Calculated properties

When an O atom (bonded to 2 In and 1 Ga; 3.07 Å from the defect) at an O vacancy (charge +2; the missing O was bonded to 3 In and 1 Ga; nearest metals In at 2.4 Å, In at 2.6 Å, Ga at 2.7 Å, In at 3.0 Å and Zn at 3.6 Å) in amorphous InGaZnO4 of low density (4.75 g/cm³) is calculated with HSE06 on r2SCAN geometries (remark: such values missed their lab check; a learned potential made the glass; the structure isn't a minimum in HSE06; includes a lasting rearrangement of the glass), the quadrupole coupling C_Q of ¹⁷O is 2.80 MHz.